| Compound | Symmetry | System | Functional | Remark | Result |
|---|---|---|---|---|---|
| Cd2HgSeTe2 | Imm2, #44 | - | DFT-PBEsol | - | volume 32.4 Å³ per atom |
| W2IrNi | Pmm2 | - | PBEsol+DMFT | - | computed band gap 0.00 eV |
| MgCd3Zn2S6 | P3m1 | - | DFT-HSE06 | - | computed smallest direct gap 2.574 eV; hole mass (harmonic mean over directions) 0.576 m_e |
| BeAg2GeTe3Se | P1 | on the lattice of BeAg2SnTe3Se | DFT-PBEsol | without LO-TO splitting | highest zone-center phonon frequency 426 cm⁻¹ |
| AgCu2 | P63/mmc, #194 | - | PBEsol+D3(BJ) | - | formation energy 0.14 eV per atom |
| Hf2N | P-3m1, #164 | - | DFT-r2SCAN | - | resistivity from phonons at 300 K (in the basal plane) 44.51 μΩ cm; resistivity from phonons at 300 K (along c) 38.24 μΩ cm; electron-phonon coupling constant λ 0.610; electrons' mean free path at 300 K 3.186 nm |
| TaAu5 | C2/m, #12 | - | DFT-PBEsol | - | bulk modulus 181 GPa |
| In4P3Sb | Amm2, #38 | under biaxial strain of +0.75% in the (100) plane | DFT-PBEsol | - | energy relative to the unstrained cell 1.095 meV/atom; mean in-plane stress, positive in tension 0.845 GPa |